First-principles data

crystal, symmetry, system, method, remark, result
indium(III) sulfide, R3̄c, -1% axial strain in the [112̄0] direction, PET-OMAD-S (machine-learned potential), -, strain energy per atom 0.507 meV atom⁻¹; tension-positive uniaxial stress -0.745 GPa
Mo3S4, R-3, +3% shear strain between [11-20] and [0001], non-SCC DFTB+LJ (tight binding), doubtful: it relaxed to a cell whose proportions differ from the given one's by over 8%, strain energy per atom 5.656 meV atom⁻¹; tangential stress 2.810 GPa
Zn₇HgSe₇Te, P3m1, -2% axial strain in the [0001] direction, DFT-r2SCAN, -, strain energy per atom 3.197 meV atom⁻¹; tension-positive uniaxial stress -2.025 GPa
HfTaV2C4, C2/m, +3% uniaxial strain along [100], PET-MAD-S 1.6 (machine-learned potential), -, strain energy per atom 8.983 meV atom⁻¹; tension-positive uniaxial stress 9.291 GPa
Nb₅Ni, Cmmm, -1% axial strain in the [001] direction, MACE-MPA-0 (machine-learned potential), -, strain energy per atom 0.814 meV atom⁻¹; tension-positive uniaxial stress -1.536 GPa
ZrSn₂S₄Se₂, C2/m, "biaxial ε_∥ = -1.5%, (001) plane", PET-MAD-S 1.6+D3(BJ) (machine-learned potential), -, strain energy per atom 4.857 meV atom⁻¹; mean in-plane stress σ_∥ (positive = tensile) -2.180 GPa
Cd₂ZnS₂Te, P3m1, +1.5% axial strain along [11̄00] at fixed cross-section, PET-OMat-S (machine-learned potential), -, strain energy per atom 1.257 meV atom⁻¹; tension-positive uniaxial stress 0.971 GPa
Na₂BePbP₂, P3m1, "biaxial ε_∥ = -1%, (0001) plane", PET-OMAD-S (machine-learned potential), -, strain energy per atom 1.654 meV atom⁻¹; mean in-plane stress σ_∥ (positive = tensile) -1.275 GPa
PtBiSe, Pmn2₁, shear strain of +1.5% between the [001] and [100] directions, PET-MAD-S 1.6 (machine-learned potential), -, strain energy per atom 0.415 meV atom⁻¹; tangential stress 0.378 GPa
rock-salt SnTe, Fm-3m, +1.5% uniaxial strain along [111], DFT-r2SCAN, -, strain energy per atom 1.020 meV atom⁻¹; tension-positive uniaxial stress 0.620 GPa
YLuH₂O₂S₂, Pm, "biaxial ε_∥ = -1.2%, (001) plane", PET-OMAD-S (machine-learned potential), -, strain energy per atom 1.740 meV atom⁻¹; mean in-plane stress σ_∥ (positive = tensile) -1.575 GPa
Cs₂CaMn₂Te₄, C2/m, "biaxial ε_∥ = +2.4%, (010) plane", PET-OMat-S (machine-learned potential), -, strain energy per atom 4.656 meV atom⁻¹; mean in-plane stress σ_∥ (positive = tensile) 0.780 GPa
Ca₃Ti₂O₇, Cmc2₁, "biaxial ε_∥ = -0.75%, (001) plane", PET-OMAD-S (machine-learned potential), -, strain energy per atom 1.097 meV atom⁻¹; mean in-plane stress σ_∥ (positive = tensile) -2.035 GPa
C₂H₆N₁₀S₂, P1̄, "biaxial ε_∥ = +1%, (001) plane", rVV10, -, strain energy per atom 0.304 meV atom⁻¹; mean in-plane stress σ_∥ (positive = tensile) 0.445 GPa
In4NAs3, P3m1, "+3% uniaxial strain along [0001], other dimensions held", SevenNet-l3i5 (machine-learned potential), -, strain energy per atom 7.719 meV atom⁻¹; tension-positive uniaxial stress 3.128 GPa
elpasolite Cs₂KGaF₆, -, +2% axial strain in the [001] direction, PET-OMat-S+D3(BJ) (machine-learned potential), -, strain energy per atom 1.270 meV atom⁻¹; tension-positive uniaxial stress 1.049 GPa